DFT results

PtScSi [Pnma, #62]; r²SCAN; ΔH$_f$ -1.27 eV/atom
ScBiBa$_2$O$_6$ [Fm-3m, #225]; r²SCAN; ΔH$_f$ -2.68 eV/atom
NaLiCdSe2 [P3m1]; r²SCAN; ΔH$_f$ -1.15 eV/atom
CoCeGe$_2$ [Cmcm, #63]; r²SCAN; ΔH$_f$ -0.63 eV/atom